Calculated properties

Task: estimate the DFT-PBEsol result for 33R-SiC ((0001) biaxial strain, ε∥ = +3%, ε⊥ = 0).
Answer: wavenumber of the lowest-lying optical phonon at the Brillouin zone centre (negative if imaginary) 81.70 cm^-1, average electronic part of the relative permittivity 7.362, mean long-wavelength refractive index 2.713 and double refraction (ne − no) 0.002
As measured, unstrained SiC (hexagonal (synthetic moissanite), P63mc) has a size of the birefringence of 0.043 (single crystal, at 589 nm). As measured, unstrained SiC (phase not stated) has a refractive index of 2.654. As measured, unstrained SiC (α) has an electronic permittivity of 6.7 (from n squared).

Task: estimate the mBEEF result for CaHgF4 (space group P4/mmm, No. 123).
Answer: excess enthalpy over a mechanical mixture of Fm-3m CaF2 and Fm-3m HgF2 -0.203 meV atom⁻¹

Task: estimate the B1WC result for ordered BaS0.25Se0.75 (space group Cmmm, No. 65) (ε_biax = +2.4% in the (100) plane).
Answer: computed minimum direct band gap 2.897 eV

Task: estimate the MACE-MPA-0 (machine-learned potential) result for TiFeCoSi (space group F-43m, No. 216) (ε_biax = +0.75% in the (001) plane) (remark: without LO-TO splitting).
Answer: highest phonon wavenumber at q = 0 (without LO–TO splitting) 348 cm^-1

Task: estimate the HSE06+BSE result for YInGe2O7 (space group C2) (+2% biaxial strain in the (001) plane, other dimensions held).
Answer: RI at 589 nm (incl. excitons) 1.965

Task: estimate the hybrid DFT (HSE06) result for NaHgSbO4 (space group I-4) (remark: doubtful: it relaxed to a cell whose proportions differ from the given one's by over 8%; without LO-TO splitting).
Answer: highest phonon wavenumber at q = 0 (without LO–TO splitting) 748 cm^-1

Task: estimate the SevenNet-l3i5 (machine-learned potential) result for ZrSnO4 (space group Cmmm, No. 65).
Answer: mean atomic volume 13.0 Å^3/atom

Task: estimate the DFT (r2SCAN) result for In6BP4As3 (space group R3m, No. 160).
Answer: wavenumber of the lowest-lying optical phonon at the Brillouin zone centre (negative if imaginary) 29.33 cm^-1

Task: estimate the DFT (r2SCAN) result for wurtzite BP (-0.8% uniaxial deformation along [11-20]).
Answer: mean transverse normal strain 0.066 %

Q: What does hybrid DFT (HSE06) give for Cs2KCo3Se6 (space group C2/m) (+1.2% biaxial strain in the (100) plane)?
A: The unit cell dimension a is 6.385 Å, the length of lattice vector b is 11.26 Å, the c is 8.087 Å, the density ρ is 5.689 g/cm^3, the mean nearest-neighbour (NN) spacing is 2.684 Å and the shortest Se–neighbor distance in the first coordination shell is 2.435 Å.

Task: estimate the DFT (r2SCAN) result for Mg4Rh3Ir (space group R-3m, No. 166).
Answer: phonon-limited basal-plane resistivity at 300 K 5.064 μΩ-cm, ρc (phonon-limited, 300 K) 5.328 μΩ-cm, electron-phonon mass enhancement parameter λ 0.207 and mean free path of electrons at 300 K 16.22 nm

Q: What does DFT-PBEsol give for LaMo2Si2C (space group P4/mmm) (+0.8% uniaxial strain along [110])?
A: The wavenumber of the lowest-lying optical phonon at the Brillouin zone centre (negative if imaginary) is 124.4 cm^-1.

Task: estimate the SOGGA result for HgTe (space group F-43m) (-1.2% biaxial strain in the (001) plane).
Answer: wavenumber of the lowest-lying optical phonon at the Brillouin zone centre (negative if imaginary) 113.4 cm^-1

Q: What does hybrid DFT (HSE06) give for zinc-blende MgSe (space group F-43m, No. 216) (ε_biax = +1.5% in the (111) plane)?
A: The computed minimum direct band gap is 3.443 eV, the total energy per atom referenced to zero strain is 3.211 meV atom⁻¹ and the average in-plane normal stress (+ tensile, − compressive) is 1.334 GPa.
As measured, unstrained MgSe (zincblende, F-43m) has a band gap of 4.0 eV.

Q: What does GFN1-xTB (tight binding) give for B4N2PAs (space group P3m1) (remark: without LO-TO splitting)?
A: The highest phonon wavenumber at q = 0 (without LO–TO splitting) is 965 cm^-1.

Q: What does PET-MAD-S 1.6 (machine-learned potential) give for ScPS2 (space group Cm, No. 8)?
A: The wavenumber of the lowest-lying optical phonon at the Brillouin zone centre (negative if imaginary) is 93.20 cm^-1.